Simulation summary

Calculations on CaPtN (P4/mmm) with DFT-PBEsol yield a Debye temperature derived from elastic moduli of 344.6 K.
With DFT (LDA), we obtain for MgHg2Se3 (Cmc21) a heat of formation of -0.50 eV atom⁻¹.